Computed values

| Formula | Space group | System | Functional | Remark | Result | expt. |
|---|---|---|---|---|---|---|
| ordered CoAl$_{0.5}$Ga$_{0.5}$ | Fm$\bar{3}$m | - | DFT (PBEsol) | - | N(E) within ~0.2 eV of E$_F$ 0.585 states/eV per atom; avg. Fermi velocity v$_F$ 2.780 10⁵ m/s; polycrystalline shear modulus in the Voigt-Reuss-Hill approximation 96.77 GPa; Young's modulus (Voigt–Reuss–Hill average) 249.8 GPa; elastic constant C$_{11}$ 272.0 GPa; elastic constant C$_{12}$ 162.0 GPa | - |
| B2 NiGa | - | - | DFT (PBEsol) | - | N(E) within ~0.2 eV of E$_F$ 0.426 states/eV per atom; avg. Fermi velocity v$_F$ 7.365 10⁵ m/s | - |
| Fe$_2$Co$_4$PbSi | R$\bar{3}$m | under biaxial strain of +0.5% in the (0001) plane | DFT (PBE) | - | N(E) within ~0.2 eV of E$_F$ 0.643 states/eV per atom; spin polarisation in the vicinity of the Fermi level -28.07 %; largest local magnetic moment (spin contribution) 2.748 μ_B; E$_{strain}$ 0.480 meV atom⁻¹; mean biaxial stress (tension positive) 1.188 GPa | - |
| TaNbCN | P3m1 | (0001)-plane biaxial strain: +2.4%, cell clamped out of plane | DFT (PBEsol) | - | N(E) within ~0.2 eV of E$_F$ 0.448 states/eV per atom; avg. Fermi velocity v$_F$ 4.459 10⁵ m/s; E$_{strain}$ 29.07 meV atom⁻¹; mean biaxial stress (tension positive) 17.38 GPa | - |
| Pt$_3$Al$_3$BC | Amm2 | - | DFT (PBE) | doubtful | N(E) within ~0.2 eV of E$_F$ 0.294 states/eV per atom | - |
| TaCrRu2N4 | P3m1 | - | AM05 | doubtful: differences from other cells or methods may come from unequal k-meshes, smearings or other settings | N(E) within ~0.2 eV of E$_F$ 0.793 states/eV per atom; spin polarisation in the vicinity of the Fermi level 24.96 %; largest local magnetic moment (spin contribution) 1.268 μ_B | - |
| LaLi$_6$Sc | R$\bar{3}$m | - | DFT (PBE) | - | N(E) within ~0.2 eV of E$_F$ 1.268 states/eV per atom; elastic constant C$_{11}$ 26.60 GPa; elastic constant C$_{12}$ 20.93 GPa; elastic constant C$_{13}$ 15.58 GPa; elastic constant C$_{33}$ 27.27 GPa; elastic constant C$_{44}$ 0.31 GPa | - |
| SrZnOTe | Cmcm | on the lattice of SrNiOTe | DFT (PBEsol) | - | N(E) within ~0.2 eV of E$_F$ 0.196 states/eV per atom | - |
| Mn$_2$As | P4/nmm | spin-polarized, FM | DFT (LDA) | - | N(E) within ~0.2 eV of E$_F$ 0.535 states/eV per atom; spin polarisation in the vicinity of the Fermi level -48.27 %; largest local magnetic moment (spin contribution) 3.119 μ_B | Mn2As (tetragonal, P4/nmm): ordered moment 3.7 μB (powder, for Mn, Mn(I) site, neutron diffraction) |
| NdNi₃C | Pm-3m | - | DFT (PBEsol) | - | N(E) within ~0.2 eV of E$_F$ 1.875 states/eV per atom; spin polarisation in the vicinity of the Fermi level 65.18 %; largest local magnetic moment (spin contribution) 2.896 μ_B | - |
| Ti$_4$NbN$_5$ | C2/m | under biaxial strain of +1.5% in the (100) plane | optB88-vdW | - | N(E) within ~0.2 eV of E$_F$ 0.453 states/eV per atom | - |
| AgCu$_2$Ga | F$\bar{4}$3m | - | DFT (PBE) | - | N(E) within ~0.2 eV of E$_F$ 0.278 states/eV per atom; avg. Fermi velocity v$_F$ 11.80 10⁵ m/s | - |
| Ag$_3$Pd$_3$AuSb | Pmmm | - | DFT (PBE) | - | N(E) within ~0.2 eV of E$_F$ 0.346 states/eV per atom | - |
| Ba2TaRuO6 | P4/mmm | - | rev-vdW-DF2 | - | N(E) within ~0.2 eV of E$_F$ 0.350 states/eV per atom; spin polarisation in the vicinity of the Fermi level -19.79 %; largest local magnetic moment (spin contribution) 0.580 μ_B | - |
| ordered Zr$_{0.5}$Ti$_{0.5}$Si | P2$_1$/m | under biaxial strain of -3% in the (100) plane | DFT (PBEsol) | - | N(E) within ~0.2 eV of E$_F$ 0.307 states/eV per atom; E$_{strain}$ 32.75 meV atom⁻¹; mean biaxial stress (tension positive) -11.04 GPa | - |
| Pb$_4$C$_3$Ge | P$\bar{4}$m2 | under biaxial strain of -1.5% in the (001) plane | DFT (PBEsol) | doubtful | N(E) within ~0.2 eV of E$_F$ 0.188 states/eV per atom; E$_{strain}$ 2.985 meV atom⁻¹ | - |